Computed values

| Compound | Case | Method | Remark | Result |
|---|---|---|---|---|
| Si(100)-(2×1), with one H on each dimer atom | band of the C-C stretch of CH3 bonded to C (mixed with the rock of CH3 bonded to C; the 3rd highest in wavenumber of 3 such; 4 modes per cell) at the reacting site after the step Si-H* + Hf(NEt2)4 → Si-Hf(NEt2)3* + HNEt2, 1.2 nm² cell | DFT (PBEsol) | not checked against measurements; the product may have lower forms | I$_{IR}$ per cell (E ⊥ surface) 1.3 km/mol |
| β-Si3N4(0001) with 6.0 NH2 and 6.0 NH per nm² | band of the symmetric C-H stretch of CH3 bonded to C (one mode per cell) at the reacting site after the step N-H* + Ru(EtCp)(dmpd) → N-Ru(EtCp)* + Hdmpd (dmpd = 2,4-dimethylpentadienyl), 1.5 nm² cell | DFT (PBEsol) | not checked against measurements; the product may have lower forms; rough, from few k-points | integrated IR absorption intensity per cell, summed over both in-plane polarisations 30 km/mol |
| (101) surface of α-cristobalite SiO$_2$ with 4.9 Q³ silanols/nm² | band of the O-H stretch of weakly hydrogen-bonded OH bonded to Si (the 2nd highest in wavenumber of 3 such; one mode per cell) at the reacting site after the step Hf-O-H* + HfCl4 → Hf-O-HfCl3* + HCl (earlier: HfCl4 binds at O-H and loses Cl as HCl, then H2O replaces the grafted group's Cl with OH, releasing HCl (three times)), 1.6 nm² supercell | DFT (PBEsol) | not checked against measurements; the product may have lower forms | I$_{IR}$ per cell (E ⊥ surface) 210 km/mol |
| GaN(10-10) surface with each top-layer Ga capped by one NH$_2$ and each top-layer N by one H | band of the antisymmetric N-H stretch of weakly hydrogen-bonded NH2 bonded to Ga and Hf (one mode per cell) at the reacting site after the step N-H* + HfCl4 → N-HfCl3* + HCl, 1.0 nm² supercell | r²SCAN+rVV10 | not checked against measurements; the product may have lower forms | I$_{IR}$ per cell (E ⊥ surface) 0.5 km/mol |
| 2×1-reconstructed (100) face of germanium with one hydrogen atom chemisorbed on every dimer atom | band of the C-H stretch of CH3 bonded to N (the lower in wavenumber of 2 such; one mode per cell) at the reacting site after the step Ge-H* + Hf(NEtMe)4 → Ge-NEtMe* + HfH(NEtMe)3, 1.3 nm² supercell | r²SCAN+rVV10 | not checked against measurements; the product may have lower forms | I$_{IR}$ per cell (E ⊥ surface) 10 km/mol |
| bare Pt(111) | band of the Mo-Cl stretch of Cl bonded to Mo (one mode per cell) at the reacting site after the step MoO2Cl2 → MoO2Cl* + Cl*, 1.1 nm² cell | r²SCAN+rVV10 | not checked against measurements; the product may have lower forms | I$_{IR}$ per cell (E ⊥ surface) 22 km/mol |
| bare Mo(110) surface | band of the twist of CH2 bonded to C and three Mo (mixed with the antisymmetric deformation of CH3 bonded to C; rock of CH3 bonded to C; one mode per cell) at the reacting site after the step ZnEt2 → ZnEt* + Et*, 1.1 nm² supercell | rev-vdW-DF2 | not checked against measurements; the product may have lower forms | I$_{IR}$ per cell (E ⊥ surface) 0.0 km/mol |
| hydroxylated α-Al2O3(0001), with 15.3 bridging OH per nm² | band of the antisymmetric deformation of CH3 bonded to Al (10 modes per cell) at the reacting site after the step O-SiMe3* + Al2Me6 → O-Al2Me5* + SiMe4 (earlier: SiMe3(NMe2) binds at O-H and loses NMe2 as HNMe2), 1.4 nm² cell | DFT (PBEsol) | not checked against measurements; the product may have lower forms | I$_{IR}$ per cell (E ⊥ surface) 9.2 km/mol |
| bare Ir(111) | band of the skeletal bend at N bonded to two C, Ir and Ti (mixed with the symmetric Ti-N stretch of N bonded to two C, Ir and Ti; rock of CH3 bonded to N; the higher in wavenumber of 2 such; one mode per cell) at the reacting site after the step Ti(NMe2)4 → Ti(NMe2)3* + NMe2*, 1.0 nm² cell | rev-vdW-DF2 | not checked against measurements; the product may have lower forms | I$_{IR}$ per cell (E ⊥ surface) 4.0 km/mol |
| bare Rh(111) | band of the in-plane vibration of H bonded to three Rh (the higher in wavenumber of 2 such; 5 modes per cell) at the reacting site before the step SiH3* → SiH2* + H* (earlier: SiH4 dissociates at its bond to H), 1.0 nm² cell | r²SCAN+rVV10 | not checked against measurements; two H had left the Si atom beforehand, which the equation doesn't show | I$_{IR}$ per cell (E ⊥ surface) 1.3 km/mol |
| bare Cu(111) surface | band of the Mo-Cl stretch of Cl bonded to Mo (one mode per cell) at the reacting site after the step MoO2Cl2 → MoO2Cl* + Cl*, 0.9 nm² supercell | r²SCAN+rVV10 | not checked against measurements; the product may have lower forms | I$_{IR}$ per cell (E ⊥ surface) 33 km/mol |
| bare Al(111) | band of the Al-N stretch of N bonded to Al and two C (mixed with the symmetric N-C stretch of CH3 bonded to N; one mode per cell) at the reacting site after the step SiMe3(NMe2) → SiMe3* + NMe2*, 1.1 nm² cell | r²SCAN+rVV10 | not checked against measurements; the product may have lower forms | I$_{IR}$ per cell (E ⊥ surface) 1.5 km/mol |
| amorphous InGaZnO4 with 6.9 OH per nm² | band of the twist of SiH2 bonded to N and O (mixed with the C-C stretch of CH3 bonded to C; one mode per cell) at the reacting site before the step O-SiH2(NHtBu)* + H2O → O-SiH2(OH)* + tBuNH2 (earlier: SiH2(NHtBu)2 binds at O-H and loses NHtBu as tBuNH2), 1.2 nm² cell | DFT (PBEsol) | not checked against measurements; one small patch, and a learned potential made the glass | I$_{IR}$ per cell (E ⊥ surface) 0.0 km/mol |
| TiN(111), with a full layer of O in the places of the next N, and H on one O in three | band of the bend of OH bonded to three Ti (the lower in wavenumber of 2 such; 5 modes per cell), 0.9 nm² cell | DFT (PBEsol) | not checked against measurements; an idealized termination | I$_{IR}$ per cell (E ⊥ surface) 0.2 km/mol |
| Ru(0001)-(2×2)-O (hcp hollow, 1/4 ML) | band of the antisymmetric Ru-O stretch of O bonded to three Ru and Ti (one mode per cell) at the reacting site after the step TiCl4 → TiCl3* + Cl*, 1.0 nm² supercell | rev-vdW-DF2 | not checked against measurements; the product may have lower forms | I$_{IR}$ per cell (E ⊥ surface) 0.2 km/mol |
| monoclinic HfO$_2$(001) after amination, bearing bridging NH$_2$ at 3.8 nm⁻² and bridging OH at 3.8 nm⁻² | band of the antisymmetric deformation of CH3 bonded to Si (6 modes per cell) at the reacting site after the step N-H* + SiMe3(NMe2) → N-SiMe3* + HNMe2, 1.1 nm² supercell | rev-vdW-DF2 | not checked against measurements; the product may have lower forms | I$_{IR}$ per cell (E ⊥ surface) 5.5 km/mol |
| AlAs(110) (clean surface) | band of the C-C stretch of CH3 bonded to C (the lower in wavenumber of 2 such; one mode per cell) at the reacting site after the step AsH2C(CH3)3(g) → AsHC(CH3)3* + H* (at two bonded surface atoms (bare Al and bare As)), 1.4 nm² supercell | DFT (PBEsol) | not checked against measurements; the product may have lower forms; rough, from few k-points | integrated IR absorption intensity per cell, summed over both in-plane polarisations 0.0 km/mol |
| clean Si$_{0.25}$Ge$_{0.75}$(001)(2×1) | band of the rock of CH3 bonded to Si (mixed with the wag of SiH2 bonded to C and Si; 2 modes per cell) at the reacting site after the step SiH3CH3(g) → SiH2CH3* + H* (at the two atoms of one dimer (bare Si and bare Si)), 2.5 nm² supercell | DFT (PBEsol) | not checked against measurements; the product may have lower forms | I$_{IR}$ per cell (E ⊥ surface) 97 km/mol |